Computed values

| formula | case | theory | remark | Si-29 contact hyperfine constant [MHz] | b(²⁹Si) (A∥ = a + 2b) [MHz] |
|---|---|---|---|---|---|
| Si (silicon) | Cuᵢ, charge 0, spin 1/2, about Td symmetry, nucleus: Si with 4 Si at 2.35 to 2.36 Å, 4.78 Å from the atom with the most spin, mean of 4 alike | DD-PBE0 on HSE06 geometries | probably depends on the cell's size; the isotropic part lacks core polarization | -63.4 | -2.22 |
| 4H-silicon carbide | Be_Si–P_Si pair, 4H polytype, charge 0, spin 1/2, on the hexagonal site of Si and the quasi-cubic site of Si, about C1 symmetry, nucleus: Si with 4 C at 1.86 to 1.90 Å, 1.86 Å from the atom with the most spin, the 2nd highest in isotropic coupling's size of 3 such | r²SCAN on HSE06 geometries | the isotropic part lacks core polarization | 24.7 | 0.79 |